First-principles data

1. interstitial O in amorphous InGaZnO4, at a site where it rests at charge 0 as a peroxide ion, with O bonded to In at 2.24 Å, In at 2.25 Å, In at 2.30 Å, and O bonded to Ga at 2.09 Å, Ga at 2.32 Å, Fermi level at the conduction band minimum, against ½O2: DFT-HSE06 (remark: a learned potential made the glass; not checked against measurements, and a related check on crystals missed; a single hole may be bound too weakly; one site in one model) defect formation energy, q = -1 0.20 eV
2. NH2NH/Ru(10-11): optB88-vdW//rev-vdW-DF2 (remark: the same calculation in rev-vdW-DF2 missed its lab check) energy of formation from NH3(g) and H2(g) -0.11 eV
3. Ni(cyclo[CCHCHCHCH]) adsorbed on Ni-terminated δ-Ni2Si(100) (axes b < a < c): RPBE//rev-vdW-DF2 (remark: the same calculation in rev-vdW-DF2 missed its lab check) formation energy w.r.t. Ni(s) + CH4(g) + H2(g) 6.63 eV
4. interstitial Cl in amorphous Ga2O3, mean over sites, Fermi level at the conduction band minimum, against ½Cl2: HSE06 (relaxed in HSE06) (remark: a learned potential made the glass; not checked against measurements) defect formation energy, q = -1 -1.18 eV
5. CHCHCC adsorbed on Si/Ti-terminated C54-TiSi2(131) (axes a < b < c): rev-vdW-DF2 (remark: this method missed its lab check) energy of formation from CH4(g) and H2(g) 4.35 eV
6. OSiO adsorbed on Si-terminated tetragonal MoSi2(112): rev-vdW-DF2 (remark: this method missed its lab check; the surface itself rearranges) formation energy referenced to gas-phase H2O, SiH4 and H2 -2.67 eV
7. CH3CH2CH2C adsorbed on the Si-terminated TiSi(210) surface (b < c < a): optB88-vdW//rev-vdW-DF2 (remark: the same calculation in rev-vdW-DF2 missed its lab check) energy of formation from CH4(g) and H2(g) 2.72 eV
8. fluorine substituting for oxygen in amorphous indium gallium zinc oxide (In:Ga:Zn = 3:2:1), at an O site originally bonded to Ga at 1.88 Å, Zn at 1.98 Å, In at 2.36 Å, In at 2.58 Å, Fermi level at the conduction band minimum, against ½F2 and ½O2: DFT-r2SCAN (remark: a learned potential made the glass; not checked against measurements; one site in one model; includes a lasting rearrangement of the glass) defect formation energy, q = -1 0.62 eV
9. interstitial H in amorphous In-Ga-Zn oxide (In:Ga:Zn = 3:1:1), mean over sites, Fermi level at the conduction band minimum, against ½H2: HSE06 (relaxed in HSE06) (remark: a learned potential made the glass; not checked against measurements) defect formation energy, q = +1 -0.92 eV, ΔEf for q = -1, considering only hydridic H for q = -1 1.31 eV
10. N vacancy close to the Si(001)/Si4O5N2 interface, 0.1 Å into the amorphous Si4O5N2 from interface 2, at a site bonded to 3 Si, Fermi level at the VBM of Si, against N2 molecules: HISS (remark: one site in one model; the defect moves or rebonds away from this site; not checked against measurements) formation energy (q = +1) 2.24 eV, formation energy (q = 0) 3.59 eV
11. Mo(cyclo[CCHCHCHCHCH])* on Mo(111): rev-vdW-DF2 (remark: this method missed its lab check) formation energy w.r.t. Mo(s) + CH4(g) + H2(g) 4.57 eV
12. H interstitial at Si3N4/polar Al0.25Ga0.75N interfaces, 5.4 Å into the amorphous Si3N4 from interface 2, the N face, (000-1), of Al0.25Ga0.75N against Si3N4, bonded to 1 N at charge +1, bonded to 1 Si at charge -1, Fermi level at the VBM of Al0.25Ga0.75N, against H2 molecules: HISS (remark: one site in one model; includes a wider rearrangement of the stack; not converged with the cell's size; not checked against measurements) formation energy (q = 0) 1.16 eV
13. oxygen vacancy near the a-SiO2/a-InGaZnO4 interface (model 2), 0.5 Å into the amorphous SiO2 from interface 2, at a site bonded to 1 Si + 2 Zn, Fermi level at the VBM of amorphous InGaZnO4, against O2 molecules: HISS (remark: one site in one model; includes a wider rearrangement of the stack; not checked against measurements) formation energy (q = 0) 5.24 eV
14. SiHI2 on the Si-terminated (111) surface of NiSi2: r2SCAN+rVV10//rev-vdW-DF2 (remark: the same calculation in rev-vdW-DF2 missed its lab check) formation energy referenced to gas-phase HI, SiH4 and H2 -2.60 eV
15. F on O's site in amorphous In-Ga-Zn oxide (In:Ga:Zn = 1:3:6), at an O site originally bonded to Ga at 1.93 Å, Zn at 1.96 Å, Zn at 1.99 Å, Zn at 2.05 Å, Fermi level at the conduction band minimum, against ½F2 and ½O2: HISS (remark: a learned potential made the glass; not checked against measurements; one site in one model) defect formation energy, q = +1 -0.15 eV, defect formation energy, q = -1 1.36 eV
16. RhO(CH2CHCHCH2)/Rh(111): RPBE//rev-vdW-DF2 (remark: the same calculation in rev-vdW-DF2 missed its lab check) E_f (vs. Rh(s), CH4(g), H2O(g), H2(g)) 6.02 eV